## CdHg3Se2Te2 (Cmm2)
Stillinger-Weber (force field) results
bulk modulus: 47 GPa